First-principles data

| formula | space group | case | method | remark | result |
|---|---|---|---|---|---|
| CaCuP | P6₃/mmc, #194 | neutral V_Ca, 24-atom supercell, referenced to the pure elements | PBEsol | - | E_f 3.58 eV |
| Rb₂ZnNiCl₆ | P3̄, #147 | neutral V_Cl, 30 atoms per supercell | PBEsol | - | total spin moment per cell 5 μ_B; maximum local spin moment 1.358 μ_B |
| ordered W₀.₁₂₅Mo₀.₈₇₅N | P2/m, #10 | - | PET-OMAD-S (machine-learned potential) | - | bulk modulus 348 GPa |
| ordered Mg₀.₂₅Cd₀.₂₅Zn₀.₅O | P3m1, #156 | - | PBEsol | without LO-TO splitting | ω_max(Γ) 597 cm⁻¹ |
| ordered Hf₀.₂₅Zr₀.₇₅SiS | I4mm, #107 | neutral V_Zr (site 2 of 2), 24-atom supercell, referenced to the pure elements | r2SCAN | doubtful | E_f 4.99 eV |
| Ag₃In₄Sb | Pm, #6 | - | MACE-MPA-0 (machine-learned potential) | - | formation energy 0.01 eV atom⁻¹ |
| ordered MgZnSn₀.₅Si₀.₅O₄ | Imm2, #44 | - | PBE | - | formation energy -2.07 eV atom⁻¹ |
| Si₃CSn₂ | P3m1, #156 | Co_Si (next to 1 Si and 3 Sn), 1 out of 12 | LDA | - | average DOS within approximately ±0.4 eV of the Fermi level 0.289 states/eV per atom |